First-principles data

[TASK] Al6AsP5 in R3: conduction-band effective mass = 0.32 m₀
[r²SCAN+D4] AgZn₂GaS₄ in I4̄2m: conduction-band effective mass = 0.19 m₀